LDA run on Ge3 Si3 V2 W1 in C2 (remark: doubtful: it includes the strain energy of another functional's geometry) finished: formation energy referenced to the C222 phases of V2WSi6 and V2WGe6 = 29.22 meV per atom